Relaxed structures from a DFT study of these cases:
- C on O's site with added H near the interface of amorphous Al2O3 on β-Ga2O3(-201)
- C on O's site near the interface of amorphous Al2O3 on β-Ga2O3(-201)

They can include metastable forms and reference structures, such as a clean host or a free molecule. Learned potentials proposed many of the starting structures, and made any amorphous part.

A periodic cell (Al48CGa60HO161, charge +2, net moment 1 μB), relaxed in r2SCAN:
271
Lattice="10.5862 0 0 0.3246 10.5813 0 0 0 25.3893" pbc="T T T"
Al 0.463 9.927 0.021
Ga 5.976 8.667 0.121
Ga 3.688 6.646 0.196
Ga 9.891 2.248 0.342
Ga 7.834 0.126 0.412
Ga 1.701 4.228 0.423
O 3.387 4.845 0.829
O 5.453 6.929 0.792
O 0.994 2.674 1.104
O 0.401 5.5 1.087
O 7.604 9.064 1.052
O 4.768 9.934 1.105
O 9.597 0.455 1.188
O 3.9 1.897 1.238
O 6.23 3.999 1.163
O 8.394 6.113 1.176
O 6.665 1.409 1.285
O 2.623 7.672 1.278
O 10.49 8.466 1.312
O 1.852 10.418 1.318
O 8.852 3.355 1.459
Ga 6.467 5.869 2.006
Ga 4.361 3.741 2.066
Ga 3.223 9.256 2.145
Ga 2.089 1.581 2.214
Ga 1.049 7.164 2.219
Ga 8.699 7.998 2.174
Ga 5.082 0.771 2.403
Ga 7.286 2.873 2.475
Ga 9.402 4.922 2.479
Ga 10.853 10.094 2.623
O 4.961 5.281 3.133
O 2.801 3.172 3.167
O 7.135 7.33 3.167
O 3.322 0.369 3.292
O 5.533 2.503 3.349
O 9.903 6.678 3.277
O 7.692 4.603 3.384
O 2.083 6.021 3.426
O 4.288 8.176 3.424
O 1.504 8.806 3.39
O 0.633 1.063 3.506
O 9.276 9.409 3.458
O 6.446 10.236 3.521
O 10.527 3.93 3.635
O 8.315 1.758 3.656
Ga 3.8 6.476 3.926
Ga 1.696 4.333 4.011
Ga 5.994 8.509 3.993
Ga 7.801 0.062 4.11
Ga 10.009 2.249 4.145
Ga 3.191 0.506 5.135
Ga 9.769 6.84 5.13
Ga 5.405 2.614 5.192
Ga 7.57 4.74 5.208
Ga 1.406 8.916 5.215
O 4.883 0.941 5.737
O 9.26 5.174 5.821
O 0.861 7.25 5.752
O 3.072 9.422 5.762
O 7.085 3.078 5.853
O 4.253 3.806 5.949
O 1.567 4.467 5.898
O 3.681 6.59 5.857
O 5.868 8.684 5.896
O 10.812 10.131 5.932
O 7.683 0.196 5.965
O 2.058 1.703 5.971
O 9.826 2.437 6.044
O 6.428 5.929 5.967
O 8.618 8.005 5.951
Ga 10.497 4.142 6.825
Ga 8.088 1.864 6.928
Ga 4.849 5.367 6.919
Ga 1.944 6.239 6.949
Ga 4.112 8.332 6.926
Ga 6.239 10.42 6.949
Ga 0.526 1.078 6.962
Ga 2.727 3.217 6.972
Ga 7.058 7.474 6.953
Ga 9.27 9.52 6.95
O 9.375 0.69 7.899
O 6.536 1.375 7.994
O 0.881 2.901 7.993
O 3.113 5.005 7.974
O 0.373 5.609 7.992
O 5.302 7.102 7.974
O 2.563 7.75 7.976
O 7.476 9.207 7.988
O 4.727 9.848 8.008
O 1.551 0.024 8.21
O 3.707 2.155 8.229
O 5.834 4.292 8.232
O 8.117 6.375 8.2
O 10.293 8.474 8.216
O 8.461 3.286 8.603
Ga 3.238 0.461 8.778
Ga 5.391 2.586 8.777
Ga 9.811 6.799 8.803
Ga 1.401 8.921 8.777
Ga 7.411 4.88 8.888
Ga 9.34 0.864 9.763
C 8.313 2.518 9.751
Ga 2.997 5.191 9.838
Ga 5.168 7.306 9.828
Ga 7.349 9.438 9.844
Ga 0.789 3.088 9.862
H 7.339 2.677 10.205
O 0.409 1.355 10.37
O 2.5 3.51 10.386
O 4.691 5.625 10.422
O 6.862 7.745 10.405
O 9.056 9.857 10.401
O 3.146 0.659 10.639
O 10.25 4.327 10.645
O 1.846 6.387 10.635
O 3.992 8.473 10.599
O 1.257 9.106 10.632
O 5.866 0.056 10.651
O 5.326 2.769 10.669
O 7.447 4.977 10.739
O 9.664 7.021 10.663
Ga 1.372 0.298 11.639
Ga 4.617 9.977 11.626
Ga 3.479 2.458 11.661
Ga 5.677 4.602 11.735
Ga 0.309 5.852 11.697
Ga 7.864 6.737 11.729
Ga 2.46 7.901 11.671
Ga 10.098 8.774 11.654
Ga 8.736 3.885 11.785
Ga 6.257 1.531 11.879
O 1.965 1.848 12.633
O 10.711 10.321 12.616
O 7.55 0.502 12.747
O 9.712 2.591 12.729
O 6.968 3.273 12.693
O 4.129 3.986 12.656
O 6.322 6.117 12.732
O 8.533 8.248 12.658
O 2.872 9.627 12.672
O 4.644 1.2 12.787
O 1.308 4.714 12.845
O 9.118 5.493 12.799
O 0.688 7.563 12.786
O 5.692 8.947 12.823
O 3.472 6.869 12.937
Ga 9.237 0.932 13.355
Ga 0.809 3.042 13.388
Ga 7.369 9.412 13.425
Ga 2.97 5.184 13.479
Ga 5.151 7.322 13.499
Al 2.768 9.753 14.452
Al 4.629 1.217 14.611
Al 6.892 3.397 14.552
Al 9.135 5.548 14.638
Al 0.555 7.676 14.621
O 6.287 1.768 14.945
O 4.426 10.146 14.94
O 8.558 3.906 15.016
O 1.275 0.284 15.131
O 0.191 6.005 15.115
O 9.07 1.009 15.169
O 0.703 2.94 15.2
O 5.668 4.548 15.192
O 2.155 8.26 15.173
O 7.25 9.543 15.248
O 2.88 5.078 15.277
O 7.995 6.722 15.316
O 5.319 7.4 15.332
O 3.494 2.34 15.379
O 9.967 8.788 15.397
Al 6.423 6.095 15.928
Al 1.817 1.746 16.028
Al 7.28 0.718 16.13
Al 4.049 3.923 16.12
Al 9.625 2.774 16.209
Al 5.538 9.082 16.187
Al 10.487 10.386 16.176
Al 8.448 8.325 16.448
Al 1.354 5.191 16.468
O 5.595 0.191 17.018
O 7.934 2.332 16.987
Al 2.325 8.342 16.996
O 0.089 1.414 17.115
O 10.465 4.204 17.178
O 8.696 10.251 17.242
O 1.485 6.81 17.346
O 6.738 8.13 17.344
O 3.936 9.079 17.273
O 2.636 4.195 17.438
O 6.932 5.27 17.388
O 1.021 9.501 17.445
O 2.577 1.064 17.555
O 5.086 3.537 17.659
O 9.299 7.208 17.703
Al 4.066 0.172 17.929
Al 6.965 3.42 18.088
Al 1.048 0.462 18.302
Al 8.214 5.944 18.371
Al 3.802 4.121 18.734
Al 0.315 7.417 18.706
Al 7.785 0.515 18.86
Al 10.212 4.097 18.919
O 8.457 4.247 18.977
O 6.628 1.906 19.143
Al 6.615 8.262 19.13
O 10.688 5.742 19.556
O 2.097 7.907 19.613
O 4.372 0.442 19.669
O 4.17 5.564 19.665
O 7.477 6.799 19.725
O 4.914 8.335 19.721
O 7.537 9.62 19.728
O 0.466 2.859 19.845
O 9.149 0.68 19.899
O 10.295 8.582 19.929
O 1.167 0.168 19.963
O 3.488 2.929 19.996
Al 3.597 7.174 20.127
Al 5.221 2.06 20.276
Al 1.94 3.054 20.814
Al 4.41 9.711 20.802
Al 10.53 1.265 20.916
Al 1.231 9.1 20.852
Al 9.058 9.586 20.887
O 5.817 3.711 20.959
Al 5.029 5.29 21.338
Al 0.325 5.808 21.307
Al 7.986 6.481 21.4
O 1.663 4.644 21.664
O 9.243 5.224 21.845
O 4.081 6.849 21.811
O 2.911 9.414 21.77
O 8.647 8.016 21.932
O 10.602 10.228 21.933
O 5.407 1.464 21.973
O 1.57 1.812 21.953
O 0.909 7.31 22
O 6.406 6.227 22.078
O 5.536 9.308 22.097
O 9.5 2.198 22.246
O 8.146 10.536 22.328
Al 6.161 0.057 22.75
Al 5.611 3.125 22.755
O 4.292 4.393 22.762
Al 5.482 7.628 22.828
Al 8.896 3.724 22.901
Al 9.263 0.635 23.218
Al 2.65 4.743 23.161
O 7.196 3.691 23.489
Al 3.104 9.391 23.558
Al 1.742 1.702 23.674
Al 0.98 7.354 23.733
Al 8.627 8.274 23.679
O 6.918 7.947 23.999
O 3.057 0.513 24.104
O 2.065 3.389 24.149
O 2.186 6.105 24.224
O 9.868 7.025 24.248
O 4.267 8.136 24.198
O 1.527 8.935 24.268
O 0.241 1.016 24.369
O 5.273 2.407 24.408
O 9.749 4.119 24.432
O 9.409 9.715 24.414
O 6.211 10.488 24.512
O 8.263 1.665 24.694
Al 4.493 0.959 25.133
Al 6.824 2.867 25.129
Al 9.587 5.643 25.3

A periodic cell (Al48CGa60HO161, charge +2, net moment 1 μB), relaxed in r2SCAN:
271
Lattice="10.5862 0 0 0.3246 10.5813 0 0 0 25.3893" pbc="T T T"
Al 0.467 9.937 0.018
Ga 5.977 8.675 0.117
Ga 3.687 6.652 0.193
Ga 9.893 2.258 0.335
Ga 7.841 0.133 0.418
Ga 1.702 4.234 0.425
O 3.388 4.852 0.827
O 5.453 6.936 0.789
O 0.999 2.676 1.095
O 0.404 5.513 1.073
O 7.601 9.075 1.06
O 4.776 9.939 1.117
O 9.603 0.466 1.188
O 3.898 1.904 1.242
O 6.227 4.002 1.161
O 8.393 6.111 1.164
O 6.665 1.409 1.292
O 2.621 7.677 1.275
O 10.491 8.488 1.316
O 1.866 10.425 1.31
O 8.847 3.361 1.446
Ga 6.472 5.865 1.99
Ga 4.352 3.752 2.074
Ga 3.222 9.263 2.142
Ga 2.101 1.594 2.215
Ga 1.051 7.167 2.216
Ga 8.71 8.014 2.17
Ga 5.093 0.776 2.405
Ga 7.289 2.88 2.473
Ga 9.397 4.936 2.472
Ga 10.857 10.101 2.621
O 4.965 5.29 3.13
O 7.151 7.325 3.149
O 2.794 3.194 3.178
O 3.35 0.38 3.307
O 9.906 6.711 3.255
O 5.531 2.507 3.352
O 7.69 4.602 3.381
O 2.081 6.03 3.432
O 4.291 8.18 3.413
O 1.513 8.819 3.387
O 0.661 1.062 3.486
O 9.273 9.441 3.477
O 10.541 3.942 3.584
O 6.455 10.255 3.563
O 8.329 1.774 3.654
Ga 3.8 6.481 3.922
Ga 6.006 8.504 3.94
Ga 10.043 2.262 4.096
Ga 1.686 4.351 4.051
Ga 7.81 0.1 4.157
Ga 3.232 0.513 5.146
Ga 9.771 6.891 5.111
Ga 5.405 2.642 5.188
Ga 7.596 4.74 5.212
Ga 1.418 8.936 5.212
O 9.285 5.225 5.749
O 0.862 7.28 5.75
O 4.928 0.967 5.8
O 3.094 9.428 5.759
O 7.074 3.072 5.86
O 1.522 4.488 5.932
O 3.681 6.596 5.854
O 5.882 8.641 5.851
O 10.827 10.153 5.93
O 7.641 0.313 6.043
O 2.114 1.712 5.966
O 9.935 2.398 5.962
O 4.259 3.828 5.959
O 6.447 5.936 5.952
O 8.622 8.068 5.952
Ga 6.244 10.273 6.799
Ga 0.572 1.104 6.944
Ga 8.267 2.045 6.935
Ga 4.87 5.391 6.915
Ga 1.921 6.226 6.939
Ga 4.09 8.313 6.93
Ga 2.699 3.253 6.969
Ga 10.357 4.164 6.961
Ga 7.089 7.447 6.951
Ga 9.289 9.573 6.964
O 9.402 0.724 7.9
O 0.945 2.891 7.991
O 8.804 3.593 7.998
O 3.133 5.005 7.984
O 0.396 5.656 8.032
O 5.299 7.126 7.958
O 2.559 7.75 7.973
O 7.461 9.272 7.982
O 4.769 9.871 7.963
O 1.594 0.049 8.21
O 3.783 2.163 8.188
O 5.925 4.39 8.231
O 8.126 6.453 8.232
O 10.314 8.523 8.21
O 6.861 1.728 8.614
Ga 3.292 0.479 8.77
Ga 7.64 4.788 8.786
Ga 9.828 6.859 8.805
Ga 1.426 8.95 8.774
Ga 5.298 2.825 8.876
Ga 9.248 0.773 9.765
C 7.635 1.868 9.757
Ga 0.726 3.054 9.844
Ga 2.934 5.164 9.841
Ga 5.133 7.247 9.819
Ga 7.307 9.376 9.854
H 7.529 2.861 10.187
O 0.267 1.349 10.389
O 2.443 3.477 10.388
O 4.638 5.579 10.422
O 6.822 7.689 10.398
O 9.039 9.717 10.377
O 3.1 0.645 10.624
O 1.8 6.362 10.643
O 3.96 8.431 10.587
O 1.242 9.097 10.629
O 6.106 10.553 10.623
O 5.223 2.809 10.724
O 10.163 4.25 10.664
O 7.475 4.882 10.68
O 9.647 6.981 10.672
Ga 1.322 0.272 11.612
Ga 4.567 9.944 11.632
Ga 3.442 2.441 11.688
Ga 5.633 4.563 11.735
Ga 0.272 5.807 11.684
Ga 7.84 6.705 11.697
Ga 2.431 7.877 11.67
Ga 10.067 8.728 11.675
Ga 6.278 1.48 11.76
Ga 8.684 3.911 11.891
O 1.917 1.811 12.621
O 10.673 10.291 12.612
O 7.507 0.455 12.74
O 9.658 2.557 12.73
O 6.95 3.269 12.695
O 4.081 3.97 12.692
O 6.301 6.077 12.695
O 8.491 8.205 12.663
O 2.846 9.61 12.665
O 4.652 1.181 12.75
O 1.26 4.683 12.845
O 9.097 5.503 12.828
O 0.668 7.543 12.789
O 5.654 8.905 12.82
O 3.441 6.843 12.937
Ga 9.188 0.892 13.352
Ga 0.762 3.004 13.379
Ga 7.327 9.373 13.425
Ga 2.919 5.167 13.488
Ga 5.128 7.276 13.49
Al 2.755 9.741 14.447
Al 4.619 1.211 14.572
Al 6.868 3.385 14.554
Al 0.542 7.665 14.623
Al 9.119 5.544 14.667
O 6.27 1.758 14.948
O 4.414 10.144 14.929
O 8.539 3.895 15.017
O 1.257 0.265 15.127
O 10.764 5.996 15.125
O 9.046 0.988 15.167
O 0.678 2.915 15.191
O 5.651 4.543 15.197
O 2.143 8.247 15.171
O 7.228 9.523 15.248
O 2.852 5.067 15.285
O 7.974 6.713 15.33
O 5.3 7.383 15.323
O 3.479 2.327 15.361
O 9.95 8.774 15.396
Al 6.402 6.089 15.944
Al 1.805 1.728 16.016
Al 7.26 0.703 16.128
Al 4.031 3.907 16.117
Al 9.611 2.757 16.209
Al 5.522 9.072 16.18
Al 10.47 10.371 16.174
Al 1.343 5.184 16.477
Al 8.429 8.316 16.45
O 5.588 0.173 17.024
O 7.923 2.317 16.991
Al 2.313 8.333 16.993
O 0.072 1.398 17.111
O 10.455 4.19 17.174
O 8.68 10.234 17.24
O 1.475 6.803 17.35
O 6.717 8.11 17.342
O 3.923 9.071 17.265
O 2.624 4.184 17.443
O 6.916 5.256 17.397
O 1.006 9.488 17.444
O 2.564 1.054 17.546
O 5.072 3.522 17.656
O 9.284 7.199 17.705
Al 4.055 0.165 17.925
Al 6.954 3.409 18.089
Al 1.036 0.451 18.297
Al 8.201 5.935 18.376
Al 3.795 4.116 18.734
Al 0.303 7.414 18.704
Al 7.773 0.509 18.856
Al 10.203 4.091 18.918
O 8.45 4.239 18.977
O 6.617 1.9 19.145
Al 6.603 8.257 19.128
O 10.68 5.737 19.553
O 2.089 7.904 19.612
O 4.359 0.44 19.667
O 4.164 5.561 19.662
O 7.465 6.794 19.727
O 4.903 8.334 19.718
O 7.527 9.613 19.726
O 0.458 2.855 19.844
O 9.139 0.675 19.895
O 10.286 8.578 19.927
O 1.158 0.163 19.959
O 3.481 2.927 19.998
Al 3.589 7.171 20.125
Al 5.21 2.057 20.276
Al 1.932 3.052 20.814
Al 4.402 9.709 20.8
Al 10.522 1.262 20.912
Al 1.223 9.095 20.851
Al 9.05 9.584 20.883
O 5.812 3.71 20.956
Al 5.025 5.29 21.336
Al 0.32 5.808 21.304
Al 7.979 6.48 21.402
O 1.658 4.645 21.661
O 9.238 5.225 21.843
O 4.076 6.849 21.809
O 2.904 9.415 21.769
O 8.642 8.016 21.93
O 10.594 10.226 21.93
O 5.399 1.464 21.974
O 1.563 1.811 21.952
O 0.904 7.311 21.997
O 6.4 6.227 22.082
O 5.529 9.308 22.094
O 9.491 2.196 22.241
O 8.139 10.532 22.329
Al 6.154 0.056 22.75
Al 5.607 3.126 22.754
O 4.289 4.393 22.76
Al 5.478 7.629 22.827
Al 8.892 3.724 22.895
Al 9.257 0.635 23.216
Al 2.648 4.748 23.157
O 7.193 3.694 23.485
Al 3.102 9.396 23.556
Al 1.739 1.708 23.673
Al 0.98 7.358 23.729
Al 8.626 8.281 23.675
O 6.918 7.953 23.997
O 3.054 0.518 24.104
O 2.064 3.394 24.146
O 2.189 6.112 24.218
O 9.867 7.031 24.244
O 4.265 8.142 24.197
O 1.525 8.939 24.265
O 0.238 1.02 24.364
O 5.273 2.411 24.409
O 9.75 4.12 24.423
O 9.408 9.72 24.416
O 6.201 10.489 24.512
O 8.258 1.668 24.693
Al 4.489 0.967 25.135
Al 6.825 2.874 25.127
Al 9.589 5.644 25.291

A periodic cell (Al48CGa60HO161, charge +2, net moment 1 μB), relaxed in r2SCAN:
271
Lattice="10.5862 0 0 0.3246 10.5813 0 0 0 25.3893" pbc="T T T"
Al 0.453 9.934 0.026
Ga 5.961 8.681 0.133
Ga 3.677 6.659 0.215
Ga 9.878 2.253 0.339
Ga 7.822 0.143 0.422
Ga 1.696 4.227 0.455
O 3.384 4.857 0.81
O 5.444 6.943 0.784
O 7.608 9.068 1.024
O 0.99 2.658 1.074
O 0.399 5.504 1.068
O 4.763 9.955 1.098
O 9.589 0.467 1.164
O 3.885 1.912 1.238
O 6.208 4.018 1.154
O 8.391 6.131 1.156
O 6.654 1.437 1.254
O 2.607 7.695 1.27
O 10.49 8.49 1.295
O 1.851 10.428 1.301
O 8.82 3.387 1.397
Ga 6.464 5.885 2.008
Ga 4.35 3.765 2.081
Ga 2.089 1.597 2.224
Ga 1.046 7.186 2.235
Ga 8.698 8.022 2.18
Ga 3.215 9.273 2.157
Ga 5.073 0.795 2.417
Ga 7.278 2.899 2.471
Ga 9.399 4.948 2.468
Ga 10.853 10.11 2.621
O 4.954 5.306 3.127
O 2.774 3.212 3.151
O 7.13 7.356 3.151
O 3.33 0.382 3.295
O 5.519 2.524 3.334
O 7.682 4.638 3.342
O 9.908 6.716 3.253
O 2.084 6.032 3.421
O 4.294 8.188 3.408
O 1.505 8.826 3.389
O 9.267 9.45 3.438
O 0.645 1.073 3.473
O 6.462 10.256 3.502
O 8.333 1.77 3.592
O 10.536 3.936 3.566
Ga 3.797 6.495 3.944
Ga 5.995 8.535 3.998
Ga 7.803 0.102 4.137
Ga 10.026 2.262 4.116
Ga 1.678 4.359 4.06
Ga 3.233 0.517 5.149
Ga 9.783 6.884 5.124
Ga 5.407 2.654 5.189
Ga 7.587 4.776 5.175
Ga 1.422 8.94 5.227
O 4.927 0.969 5.733
O 9.286 5.211 5.736
O 0.879 7.272 5.741
O 3.1 9.43 5.748
O 7.101 3.099 5.762
O 4.254 3.843 5.945
O 1.53 4.487 5.932
O 3.692 6.606 5.86
O 8.634 8.079 5.909
O 5.878 8.712 5.889
O 10.834 10.159 5.936
O 7.702 0.271 5.982
O 2.109 1.717 5.96
O 9.916 2.384 5.965
O 6.452 5.957 5.965
Ga 0.551 1.119 6.944
Ga 10.368 4.128 6.936
Ga 4.87 5.394 6.923
Ga 7.079 7.53 6.92
Ga 4.128 8.357 6.936
Ga 9.281 9.585 6.946
Ga 8.154 1.997 6.959
Ga 2.719 3.246 6.976
Ga 1.932 6.237 6.959
Ga 6.283 10.501 6.983
O 9.38 0.739 7.933
O 6.601 1.475 8.041
O 0.956 2.896 7.985
O 8.818 3.517 7.991
O 3.149 5.024 7.996
O 0.383 5.648 8.008
O 5.302 7.125 7.981
O 2.568 7.773 7.965
O 7.486 9.251 7.975
O 4.75 9.894 7.989
O 1.581 0.062 8.2
O 3.758 2.204 8.231
O 5.926 4.343 8.212
O 8.143 6.486 8.154
O 10.316 8.53 8.197
Ga 7.67 4.784 8.522
Ga 3.268 0.512 8.758
Ga 5.43 2.672 8.812
Ga 9.83 6.865 8.78
Ga 1.423 8.964 8.76
Ga 9.257 0.858 9.773
Ga 0.763 3.053 9.837
Ga 5.169 7.274 9.835
Ga 7.359 9.392 9.833
Ga 3.025 5.137 9.857
H 6.502 5.185 10.293
O 0.356 1.336 10.379
O 2.464 3.483 10.422
O 7.465 5.034 10.448
O 6.86 7.716 10.422
O 9.071 9.767 10.386
O 4.749 5.558 10.473
O 3.128 0.635 10.627
C 8.069 2.114 10.639
O 10.198 4.263 10.63
O 3.997 8.427 10.62
O 1.269 9.084 10.627
O 6.157 10.559 10.604
O 5.246 2.834 10.695
O 1.866 6.325 10.662
O 9.674 6.996 10.655
Ga 1.351 0.267 11.616
Ga 6.403 1.52 11.648
Ga 3.473 2.387 11.645
Ga 0.274 5.773 11.638
Ga 10.098 8.738 11.649
Ga 4.628 9.966 11.617
Ga 8.664 3.706 11.729
Ga 7.888 6.711 11.714
Ga 2.451 7.871 11.661
Ga 5.512 4.508 11.996
O 10.712 10.273 12.635
O 4.727 1.193 12.714
O 1.963 1.785 12.655
O 9.035 5.409 12.737
O 6.3 6.1 12.68
O 8.538 8.199 12.687
O 2.883 9.607 12.671
O 7.51 0.472 12.839
O 6.866 3.418 12.812
O 3.968 3.918 12.777
O 0.684 7.525 12.773
O 5.674 8.926 12.843
O 9.689 2.565 12.856
O 1.217 4.689 12.876
O 3.455 6.833 12.947
Ga 9.221 0.875 13.362
Ga 0.808 2.986 13.398
Ga 7.357 9.372 13.419
Ga 2.85 5.198 13.514
Ga 5.137 7.297 13.484
Al 2.793 9.752 14.439
Al 4.658 1.242 14.517
Al 6.879 3.41 14.611
Al 9.118 5.51 14.589
Al 0.552 7.655 14.59
O 6.287 1.774 15.01
O 4.451 10.185 14.959
O 8.552 3.889 15.093
O 10.752 5.992 15.112
O 2.16 8.248 15.149
O 1.294 0.259 15.16
O 9.076 0.976 15.195
O 0.729 2.925 15.229
O 5.642 4.566 15.247
O 2.849 5.085 15.311
O 7.995 6.695 15.312
O 5.315 7.398 15.32
O 7.258 9.51 15.262
O 3.521 2.333 15.368
O 9.984 8.768 15.399
Al 1.862 1.737 16.012
Al 6.42 6.115 15.967
Al 7.321 0.687 16.093
Al 4.048 3.918 16.122
Al 9.643 2.752 16.23
Al 5.56 9.071 16.17
Al 10.512 10.362 16.169
Al 8.461 8.289 16.42
Al 1.345 5.171 16.471
Al 2.343 8.317 16.951
O 5.681 0.129 17.116
O 0.097 1.383 17.137
O 7.956 2.265 17.063
O 10.478 4.188 17.206
O 8.718 10.196 17.245
O 6.734 8.06 17.334
O 3.947 9.065 17.257
O 2.648 4.169 17.449
O 6.938 5.25 17.409
O 1.502 6.797 17.352
O 1.039 9.46 17.463
O 2.612 1.05 17.553
O 5.101 3.497 17.703
O 9.306 7.202 17.706
Al 4.097 0.15 17.923
Al 6.979 3.412 18.111
Al 1.092 0.441 18.269
Al 8.22 5.94 18.379
Al 3.806 4.11 18.745
Al 0.324 7.439 18.682
Al 7.69 0.465 18.757
Al 10.213 4.114 18.939
O 8.46 4.245 19.002
Al 6.592 8.238 19.115
O 6.646 1.889 19.205
O 10.673 5.774 19.566
O 2.047 7.917 19.644
O 4.353 0.445 19.672
O 4.143 5.569 19.665
O 7.474 6.799 19.731
O 4.889 8.335 19.708
O 7.522 9.603 19.718
O 1.062 0.192 19.947
O 9.104 0.718 19.873
O 0.45 2.885 19.887
O 10.239 8.637 19.914
O 3.469 2.934 20.019
Al 3.564 7.178 20.124
Al 5.193 2.068 20.295
Al 1.932 3.093 20.843
Al 4.401 9.71 20.801
Al 1.194 9.099 20.89
Al 8.98 9.547 20.944
Al 10.558 1.307 20.968
O 5.798 3.72 20.957
Al 5.003 5.299 21.338
Al 0.302 5.829 21.318
Al 7.956 6.476 21.41
O 1.647 4.68 21.681
O 9.221 5.234 21.841
O 4.054 6.866 21.805
O 2.885 9.45 21.758
O 10.556 10.247 21.913
O 5.371 1.475 21.982
O 1.551 1.829 21.966
O 0.856 7.361 21.991
O 8.617 8.014 21.957
O 6.375 6.236 22.078
O 5.528 9.311 22.086
O 9.456 2.2 22.204
O 8.113 10.572 22.284
Al 6.131 0.071 22.754
Al 5.589 3.136 22.77
O 4.27 4.402 22.757
Al 5.457 7.637 22.838
Al 8.868 3.735 22.897
Al 9.225 0.643 23.233
Al 2.638 4.767 23.184
O 7.177 3.701 23.486
Al 3.09 9.413 23.561
Al 1.734 1.72 23.7
Al 0.964 7.374 23.738
Al 8.605 8.249 23.725
O 6.892 7.947 23.999
O 3.049 0.531 24.102
O 2.054 3.408 24.152
O 2.179 6.144 24.206
O 9.858 7.015 24.243
O 4.248 8.159 24.188
O 1.506 8.961 24.246
O 0.218 1.027 24.341
O 5.261 2.413 24.409
O 9.751 4.122 24.395
O 9.39 9.715 24.387
O 6.196 10.493 24.503
O 8.249 1.66 24.658
Al 6.81 2.874 25.147
Al 4.485 0.965 25.151
Al 9.582 5.627 25.298
